When In$_{5}$AlSb$_{3}$As$_{3}$ (P3m1) is calculated with GGA-PBEsol, the formation energy is -0.12 eV atom⁻¹.
When HfZr$_{4}$ (Immm) ((010) biaxial strain, ε = -2%) is calculated with r²SCAN, the lowest optical phonon frequency at Γ (imaginary shown as negative) is 66.53 1/cm.
We ran HSE12 on FeCoAl2 (Fm-3m) (at 15 GPa) and found that its N(E) within ~0.2 eV of E$_{F}$ is 0.213 states/eV per atom and its average electron speed at the Fermi level is 8.814 10⁵ m/s.
When Sc$_{3}$In$_{3}$GaN$_{7}$ (R3m) ((0001) biaxial strain, ε = -0.5%) is calculated with GGA-PBEsol (remark: without LO-TO splitting), the highest optical phonon frequency at Γ is 641 1/cm.
We ran optB88-vdW on Co$_{3}$CuAl$_{2}$ (P4mm) ((001) biaxial strain, ε = -3%) and found that its atomic volume is 11.5 Å³/atom.
We ran r²SCAN on RbIn$_{2}$BiI$_{6}$ (R3) and found that its formation energy is -0.88 eV atom⁻¹.
We ran GGA-PBEsol on LaIrPoO$_{6}$ (P312) and found that its modulus of rigidity (Hill average) is 48.58 GPa, its Young's modulus E in the Hill approximation is 129.6 GPa, its C$_{11}$ is 233.0 GPa, its C$_{12}$ is 128.0 GPa, its C$_{13}$ is 98.40 GPa and its C$_{33}$ is 131.1 GPa.
When HfCo$_{5}$ (Cmmm) is calculated with r²SCAN, the atomic volume is 12.2 Å³/atom.
We ran r²SCAN on ZrO (P$\bar{6}$2m) (lattice fixed to that of TiO) (remark: doubtful) and found that its intrinsic resistivity at 300 K is 11.0 μΩ cm.
When YAuO$_{2}$ (R$\bar{3}$m) is calculated with DD-RSH-CAM, the computed bandgap energy is 4.42 eV.
When MgMoO$_{4}$ (P2$_{1}$/c) is calculated with GGA-PBEsol, the modulus of rigidity (Hill average) is 7.46 GPa, the Young's modulus E in the Hill approximation is 18.70 GPa, the Poisson's ratio (Voigt–Reuss–Hill average) is 0.253, the longitudinal wave velocity of the polycrystalline aggregate is 3.443 km s⁻¹ and the transverse wave speed c$_{T}$ in a polycrystalline solid is 1.979 km s⁻¹.
We ran HISS+SOC on Mg$_{3}$Hg$_{2}$ZnS$_{6}$ (P3m1) (lattice fixed to that of Cd$_{3}$Hg$_{2}$ZnS$_{6}$) and found that its computed direct gap E$_{g}$,dir is 1.948 eV.